Calculated properties

GeSnSTe [P4/mmm] was studied in r2SCAN, where its volume equals 26.4 Å³/atom.